At the PBEsol level, LiAs3O8 (C2/m) (+3% biaxial strain in the (001) plane, other dimensions held) shows a conduction-band effective mass of 0.51 m0.